DFT results

formula & space group & method & result \\
\hline
Ca$_3$Co$_7$Ni$_2$B$_6$ & Cmmm & r2SCAN & density 6.16 g/cm³; energy above competing phases 46 meV/atom \\
K$_3$LiCu$_2$As$_2$ & C2/m & HSE06 & computed least direct gap 1.86 eV; density 3.18 g/cm³; energy above competing phases 15 meV/atom \\